According to WC, InHf2N [#166] (-1% uniaxial strain along [11-20]) has a density of states within about 0.2 eV of the Fermi energy of 0.344 states/eV per atom. According to r2SCAN meta-GGA, Al5FeTi4 [#123] has a density of states within about 0.2 eV of the Fermi energy of 0.755 states/eV per atom. At the r2SCAN meta-GGA level, ReTa2 [#139] (on the lattice of Ta2Cr) shows a density of states within about 0.2 eV of the Fermi energy of 0.315 states/eV per atom, a Fermi-surface average of v_F of 8.406 10⁵ m/s, a polycrystalline shear modulus in the Voigt-Reuss-Hill approximation of 157.0 GPa, a VRH Young's modulus of 406.3 GPa, an elastic modulus C11 of 571.7 GPa and an elastic modulus C12 of 216.9 GPa. At the LAK level, Pb2FeTiO6 [#225] shows a density of states within about 0.2 eV of the Fermi energy of 0.169 states/eV per atom, a spin polarisation in the vicinity of the Fermi level of 88.58 % and a maximum spin magnetic moment on a single atom of 3.554 μB. At the PBEsol+SOC level, Mn2InAl [P4/mmm] shows a density of states within about 0.2 eV of the Fermi energy of 0.448 states/eV per atom and a largest absolute orbital contribution to an atom's magnetic moment of 0.022 μB. According to r2SCAN-L, GaCu2Mn [#123] (remark: not the ground state; doubtful: it relaxed to a cell whose proportions differ from the given one's by over 8%) has a density of states within about 0.2 eV of the Fermi energy of 0.625 states/eV per atom, a Fermi-surface average of v_F of 4.300 10⁵ m/s, a spin polarisation in the vicinity of the Fermi level of -30.80 %, a maximum spin magnetic moment on a single atom of 3.238 μB and a structural energy difference relative to the Fm-3m form of 19.17 meV atom⁻¹. At the r2SCAN meta-GGA level, Nb2TiGe2 [#127] shows a density of states within about 0.2 eV of the Fermi energy of 0.310 states/eV per atom. According to rVV10, CuIr6Fe [#123] has a density of states within about 0.2 eV of the Fermi energy of 1.403 states/eV per atom, a spin polarisation in the vicinity of the Fermi level of 17.82 % and a maximum spin magnetic moment on a single atom of 2.495 μB. According to r2SCAN meta-GGA, LiAg4Sc5 [#123] has a density of states within about 0.2 eV of the Fermi energy of 0.825 states/eV per atom, a polycrystalline shear modulus in the Voigt-Reuss-Hill approximation of 27.66 GPa, a VRH Young's modulus of 73.06 GPa, an elastic modulus C11 of 92.82 GPa, an elastic modulus C12 of 61.03 GPa and an elastic modulus C13 of 55.92 GPa. At the SG4 level, Al3Cu4PtNi2 [#156] (at 16 GPa) shows a density of states within about 0.2 eV of the Fermi energy of 0.373 states/eV per atom. At the GGA-PBEsol level, AlCu2Au [#216] shows a density of states within about 0.2 eV of the Fermi energy of 0.260 states/eV per atom, a Fermi-surface average of v_F of 12.29 10⁵ m/s and a structural energy difference relative to the P4/mmm form of 10.87 meV atom⁻¹. According to LDA (VWN), CuAl2-type dichromium boride has a density of states within about 0.2 eV of the Fermi energy of 0.898 states/eV per atom. According to HSE06 hybrid DFT, Hf4TiMo [Amm2] (at 4 GPa) has a density of states within about 0.2 eV of the Fermi energy of 0.742 states/eV per atom. According to GGA-PBEsol, PtNi3Y4 [#123] (on the lattice of Y4Rh3Pt) has a density of states within about 0.2 eV of the Fermi energy of 0.659 states/eV per atom. At the HSE06 hybrid DFT level, Mo2W3Nb3 [#35] (+3% uniaxial strain along [100], other dimensions held) shows a density of states within about 0.2 eV of the Fermi energy of 0.517 states/eV per atom. At the BLYP level, rhombohedral perovskite NiLaO3 (+3% biaxial strain in the (0001) plane, other dimensions held) shows a density of states within about 0.2 eV of the Fermi energy of 0.416 states/eV per atom.